Simulation summary

Within MACE-MPA-0 (machine-learned potential), Ca4Co3Ir3Pb2 intermetallic (No. 166) (1 + 1 superlattice) is found to have a formation energy from the elements of -0.1 eV per atom. Hf2HgN (hafnium mercury nitride) (No. 194) was studied in hybrid DFT (HSE06), where its formation energy from the elements equals -1.0 eV per atom. Fe2RbSe2 (iron rubidium selenide) (No. 139) was studied in SOGGA (remark: doubtful: it includes the strain energy of another functional's geometry), where its formation energy from the elements equals -0.5 eV per atom. Ti4GeBCP (No. 187) (2 + 2 superlattice) was studied in DFT (r2SCAN), where its formation energy from the elements equals -0.9 eV per atom. Within vdW-DF2, SrYO2Br (No. 107) (remark: doubtful: it includes the strain energy of another functional's geometry) is found to have a formation energy from the elements of -3.3 eV per atom. Within PET-OMAD-S (machine-learned potential), CsKCAs2 (C2/m) (4 + 4 superlattice) is found to have a formation energy from the elements of 0.1 eV per atom. Within SCAN+rVV10, Ta3Al intermetallic (No. 63) (remark: doubtful: it includes the strain energy of another functional's geometry) is found to have a formation energy from the elements of -0.2 eV per atom. In experiments on Ta3Al (phase not stated), the formation enthalpy is -37.2 kJ/mol (298 K, Knudsen effusion mass spectrometry). YbPd2Pt intermetallic (No. 123) was studied in rVV10+SOC, where its formation energy from the elements equals -0.7 eV per atom.